Calculated properties

| Compound | Space group | System | Method | Remark | Substitution energy [eV] |
|---|---|---|---|---|---|
| monoclinic SnTaSe4 | P2/m | gallium at the tin position, substituted fraction x = 1/4 | PBE+D3(BJ) | - | 0.0 |
| trigonal InSc2Y3N6 | P3m1 | hafnium at the yttrium position (site 3 of 3), substituted fraction x = 1/9 | PET-OMAD-S+D3(BJ) (machine-learned potential) | - | -0.7 |
| rocksalt TiN | Fm-3m | sulfur at the nitrogen position, substituted fraction x = 1/16 | MACE-MPA-0 (machine-learned potential) | - | 2.4 |
| trigonal GaInN2 | P3m1 | silicon at the nitrogen position (next to 1 Ga and 3 In), biaxially strained by +0.75% in the ordered crystal's own (0001) plane, 1 out of 18 | LDA | - | 5.1 |
| orthorhombic Ga | Cmce | mercury at a substitutional site, substituted fraction x = 1/32 | MACE-MPA-0 (machine-learned potential) | - | 0.3 |
| orthorhombic Al2In2P3As | Pmm2 | zinc at the aluminum position (next to 4 P), substituted fraction x = 1/8 | r2SCAN | doubtful | 1.5 |
| rhombohedral Al2YLaO6 | R32 | silicon at the aluminum position, substituted fraction x = 1/8 | LDA | doubtful: it includes the strain energy of another functional's geometry | 3.4 |
| VSi3C4 | P3m1 | N substituting for C (site 4 of 4), 1 in 16 | r2SCAN | doubtful: it includes the strain energy of another functional's geometry | -1.1 |